Compound & Space group & System & Method & Remark & Result \\
\hline
formation of H2SO4 and SiH(OH)(SiH3)(OSiH3) from S(O)2(OH)(OOH) and SiH(OH)(SiH3)2 in aqueous solution & - & pure water as a continuum only, non-dissociated solutes at 1 mol/L & PBE0-D3(BJ)/SMD//B3LYP-D4 & checked against only a few measurements & reaction free energy at 25 °C -522.0 kJ mol⁻¹ \\
rock-salt PbSe & Fm-3m & Pt on Pb's site & HSE06 hybrid DFT & spin-orbit coupling matters here, and is left out; less sure for a partly filled d or f shell; a charge may not be stable; a lower state may be missing; this method missed its lab check & charge-state transition level (+2/0) referenced to the VBM 0.14 eV; charge-state transition level (+2/0) under the CBM 0.58 eV \\
amorphous Ga-Zn oxide (Ga:Zn = 1:2) & - & O atom (neighbours Ga at 1.83 Å (which has 4 O), Zn at 2.03 Å (4 O), Zn at 2.03 Å (4 O), Zn at 2.11 Å (5 O)), defect-free, quenched sample 3 & HSE06 ΔSCF on r²SCAN geometries & not checked against measurements; a learned potential made the glass & O 1s XPS binding energy shift vs. the mean over O atoms in the defect-free film 0.25 eV \\
β-silicon nitride & - & carbon–carbon defect pair (C_Si–C_N), lowest-energy structure taken separately for each charge & r2SCAN meta-GGA & the supercell may bias an open shell's anisotropy; not checked against measurements & minimum principal component of the elastic dipole tensor for q = 0 (positive = expansive) -17.2 eV; P2 (q = 0), elastic dipole tensor eigenvalue with P1 ≤ P2 ≤ P3 (positive for expansion) -10.4 eV; maximum eigenvalue of the elastic dipole tensor Pij for q = 0 (positive = expansive) -7.2 eV \\
hydroxylated monoclinic HfO2(-111), with 2.3 terminal OH and 2.3 bridging OH per nm² & - & reaction O-H* + O-Hf(NMe2)3* → (O)2Hf(NMe2)2* + HNMe2 (later ligand exchange; following O-H* + Hf(NMe2)4 → O-Hf(NMe2)3* + HNMe2; the grafted Hf is bonded to two O of the surface), 1.31 nm² cell & rev-vdW-DF2//r²SCAN+rVV10 & r2SCAN+rVV10 missed its lab check on barriers; the path ends above the lowest product, and the step's own rise may be far lower & overall reaction barrier, maximum energy rise from any state to a subsequent state, including product desorption 1.58 eV \\
Ga2O3 (amorphous) & - & Ga atom (bonded to 4 O; 3.45 Å from the defect) at an O vacancy with one H 2.5 Å away (charge -1; as H on metal; the missing O was bonded to 3 Ga; the metals nearest to the vacant site are Ga at 1.1 Å, Ga at 1.6 Å, Ga at 2.5 Å, Ga at 3.1 Å and Ga at 3.4 Å) & r2SCAN meta-GGA & such values missed their lab check; a learned potential made the glass; metals trap two of the electrons & ⁷¹Ga quadrupole coupling constant (C_Q) 26.4 MHz; asymmetry parameter η of the electric field gradient tensor 0.84 \\
CH3CHCH2_ads → CH3CHCH_ads + H_ads on aluminum-terminated Ni2Al3(10-11) & - & - & rev-vdW-DF2 & not checked against measurements & reaction energy at infinite separation of the adsorbed species 0.39 eV \\
surface reaction TiI4* → TiI3* + I* on aluminum-terminated Al3Ti(110) precovered with 5.7 C2H5/nm² & - & 1.4 nm² surface supercell & RPBE//rev-vdW-DF2 & the saddle has no imaginary mode on a rigid slab; the program warned about an electronic state; the layer rearranges into a higher form than its reference, and a lower one may exist; it binds differently on the clean surface & ΔEa,app (covered − clean), with gas-phase reference states 3.26 eV \\
gas-phase reaction of SiH2Cl2 and Si(CH3)3(N(CH3)2) yielding SiHCl2N(CH3)2 and SiH(CH3)3 & - & - & r²SCAN-D4//ωB97X-D3(BJ) & not checked against measurements; part of the path wasn't followed, so the barrier may be higher & ΔH‡(298 K) relative to separated reactants on the singlet surface 84.9 kJ mol⁻¹ \\
amorphous In-Ga-Zn-O (In:Ga:Zn = 1:4:1) & - & O atom (bonded to 2 In and 2 Ga; 3.33 Å from the defect) at an O vacancy holding two H (charge +2; as one H on metal and a hydroxyl; the missing O was bonded to 1 In, 1 Ga and 2 Zn; nearest metals Zn at 1.9 Å, Zn at 2.0 Å, Ga at 2.2 Å, In at 2.4 Å and Ga at 3.5 Å) & HSE06 on r²SCAN geometries & such values missed their lab check; a learned potential made the glass; the structure isn't a minimum in HSE06 & ¹⁷O quadrupole coupling constant (C_Q) -2.62 MHz \\
(101) surface of α-cristobalite SiO2 with 4.9 Q³ silanols/nm² & - & band of the Hf-N stretch of N bonded to two C and Hf (mixed with the rock of CH3 bonded to C; the highest in wavenumber of 3 such; one mode per cell) at the reacting site after the step O-H* + Hf(NEtMe)4 → O-Hf(NEtMe)3* + HNEtMe, 1.6 nm² supercell & r²SCAN+rVV10 & not checked against measurements; the product may have lower forms & IIR per cell (E ⊥ surface) 2.2 km/mol \\
PtAl2 & Fm-3m & fluorite-type structure, in tension along [221], other stresses relaxed & r2SCAN meta-GGA & - & transverse strain ε⊥ orthogonal to [1-10] and the load under an applied tensile strain of 1% -0.4 %; transverse strain ε⊥ orthogonal to [1-10] and the load under an applied tensile strain of 2.5% -1.0 %; transverse strain ε⊥ orthogonal to [1-10] and the load under an applied tensile strain of 5% -2.0 %; transverse strain ε⊥ orthogonal to [1-10] and the load under an applied tensile strain of 7.5% -3.1 %; transverse strain ε⊥ orthogonal to [1-10] and the load under an applied tensile strain of 10% -5.1 % \\
otherwise H-covered Si(110) & - & band of the Si-O stretch of OH bonded to Si (mixed with the bend of OH bonded to Si; motion of the slab's own bonds; one mode per cell) at the reacting site after the step H2O(g) → OH* + H* (at two bonded surface atoms (bare Si and bare Si)), 1.3 nm² cell & DFT (PBEsol) & not checked against measurements; the product may have lower forms & IIR per cell (E ⊥ surface) 39 km/mol \\
zinc-blende cadmium telluride & - & zinc in an interstitial position (Zn_i) & DD-RSH-CAM & a lower state may be missing; a charge may not be stable; this method missed its lab check on levels & emission FWHM at 300 K for hole capture in charge state +1 0.30 eV \\
amorphous Ga-Zn oxide (Ga:Zn = 5:1) & - & Ga atom (with a share of the trapped electrons; neighbours O at 1.84, 1.90 and 1.96 Å; nearest metal Ga at 2.39 Å; 1.56 Å from the defect) at an O vacancy (charge 0; the missing O was bonded to 3 Ga; nearest metals Ga at 1.5 Å, Ga at 1.6 Å, Ga at 2.8 Å, Ga at 3.1 Å and Ga at 3.7 Å) & HSE06 on r²SCAN geometries & such values missed their lab check; a learned potential made the glass & ⁷¹Ga quadrupole coupling constant (C_Q) -28.1 MHz; asymmetry parameter η of the electric field gradient tensor 0.64 \\
NH2 adsorbed on Mo(110) precovered with 1.8 CH2CHCHCH2 per nm² & - & 1.12 nm² cell & RPBE//rev-vdW-DF2 & the same calculation in rev-vdW-DF2 missed its lab check on clean surfaces; the layer has a lower arrangement that the search missed & formation energy relative to NH3(g) and H2(g) -0.66 eV; change in adsorption energy relative to the clean surface (positive = weaker binding) 0.07 eV \\